DFT results

When ScSbSe3 (P21/m) is calculated with PET-OMAD-S+D3(BJ) (machine-learned potential), the lowest zone-centre optic mode frequency (negative when imaginary) is 48.46 cm-1. When CsRbSe2 (Pmc21) is calculated with r2SCAN, the lowest zone-centre optic mode frequency (negative when imaginary) is 31.46 cm-1, the one-third of the trace of the high-frequency dielectric tensor is 4.003 and the orientationally averaged refractive index in the long-wavelength limit is 2.001. We ran r2SCAN on Al2Cu3Ni (P-3m1) and found that its lowest zone-centre optic mode frequency (negative when imaginary) is 73.68 cm-1. We ran PBEsol on CsAgTe (P-6m2) and found that its lowest zone-centre optic mode frequency (negative when imaginary) is 55.64 cm-1. When HfTi2O (Cmmm) is calculated with PBEsol, the lowest zone-centre optic mode frequency (negative when imaginary) is 155.9 cm-1. We ran rVV10 on CuAlTe2 (Pm) (at 1.5 GPa) and found that its lowest zone-centre optic mode frequency (negative when imaginary) is 31.58 cm-1. When AuPtBa2 (Amm2) (on the lattice of Ca2PtAu) is calculated with PBEsol, the lowest zone-centre optic mode frequency (negative when imaginary) is 58.26 cm-1. We ran r2SCAN on CaTlNaS2 (C2/m) and found that its lowest zone-centre optic mode frequency (negative when imaginary) is 21.63 cm-1, its one-third of the trace of the high-frequency dielectric tensor is 5.438 and its orientationally averaged refractive index in the long-wavelength limit is 2.332.